Calculated properties

r²SCAN predicts that monoclinic HfO2, space group P21/c, doped with barium (6.25% of cation sites) and containing 3.12% compensating oxygen vacancies (epitaxially strained to the (111) plane of the polar phase at -2% biaxial strain, in its own lowest-energy orientation, single Hf30Ba2O62 SQS) (remark: not checked against measurements; the monoclinic phase is strongly distorted) has a mean static k value at fixed strain of 20.5, a clamped static ε⊥, with the long axis at approx. 55° and the twofold axis at approx. 55° to the film normal and the normal within its acute angle of 19.9, an orientationally averaged ε∞ of 4.50, a lowest eigenvalue of the clamped static dielectric tensor of 15.5, an intermediate principal static dielectric constant at constant strain of 20.1 and a greatest principal value of the static relative permittivity tensor at zero strain change of 26.0.
PBEsol predicts that rs-MgO (16-f.u. supercell, 4 Mg replaced with Zn) (one quasi-random cell, stress-free, space group Fmm2, pseudocubic axes a ≤ b ≤ c, single domain at 0 K and fixed strain) (remark: the same calculation in r2SCAN+rVV10 missed its lab check; r2SCAN+rVV10 misses the rise in permittivity seen in real (Be,Mg)O films) has an average static permittivity ⟨εs⟩ of 12.8, a static relative permittivity along the a axis of 12.8, a total (electronic + ionic) dielectric constant along b of 12.8 and a zero-frequency relative permittivity for E ∥ c of 12.8.
LDA gives a CaTiO3-based perovskite alloy with 1 Sr on the Ca sublattice and 1 Zr on the Ti sublattice per 8 formula units (single SQS cell clamped at its stress-free shape and volume, P1 space group, pseudocubic setting with a ≤ b ≤ c, one domain, T = 0 K) (remark: the same calculation in r2SCAN+rVV10 missed its lab check; the perovskite cell's tilts and polarity may come from its cation order; the cell is polar, so this may be a frozen ferroelectric's response; r2SCAN+rVV10 overestimates undoped CaTiO3's permittivity) an average static permittivity ⟨εs⟩ of 192, a static relative permittivity along the a axis of 235, a total (electronic + ionic) dielectric constant along b of 235 and a zero-frequency relative permittivity for E ∥ c of 106.
PBEsol gives (Al, V) co-doped monoclinic HfO2 (P21/c) with 9.38% Al and 9.38% V on the cation sites (fully relaxed, single Hf26Al3V3O64 SQS) a mean static k value at fixed strain of 20.9, a lowest eigenvalue of the clamped static dielectric tensor of 16.4, an intermediate principal static dielectric constant at constant strain of 22.2 and a greatest principal value of the static relative permittivity tensor at zero strain change of 24.2.